Computed values

Crystal	Space group	Functional	Remark	Formation energy [eV per atom]
FeCuS	P4/nmm	MS-PBEl	-	0.1
ScHf2NbO8	I-4	HSE06 hybrid DFT	-	-3.4
ordered Mg0.25Zn0.75S0.5Se0.5	C2	PBEsol+D3(BJ)	doubtful: it includes the strain energy of another functional's geometry	-0.9
W3B2	P4/mbm	MS1	-	-0.2